DFT results

[r2SCAN meta-GGA] hexagonal Zr3CoAl3Si2 in P-62m: site moments (Zr) = 0.08 μB, site moments (Co) = 0.95 μB
[r2SCAN+rVV10] Ba2La4Bi3N2 in I4/mmm: mean interband ε2 from 800 to 2500 nm = 3.7
[r2SCAN meta-GGA] Ca3Si in Pnma: bulk modulus = 27 GPa
[r2SCAN meta-GGA] orthorhombic Hf4PdGa3 in Pmm2: permittivity at 633 nm (ε1) = -2.3, permittivity at 633 nm (ε2) = 16
[r2SCAN meta-GGA] tetragonal KMgCl2F in P4/mmm: energy above hull = 47 meV/atom, cohesive energy = 3.87 eV/atom, density = 2.52 g/cm³
[r2SCAN meta-GGA] LaScPt2Sn2 in P-3m1: states at Fermi level with spin-orbit coupling = 0.32 per eV per atom
[HSE06 hybrid DFT] triclinic Bi6Ti3MoO18 in P1: calculated band gap = 3.2 eV
[r2SCAN meta-GGA] monoclinic Ba3(BO3)2 in C2/m: nearest neighbours (B–O) = 1.38 Å, nearest neighbours (Ba–O) = 2.63 Å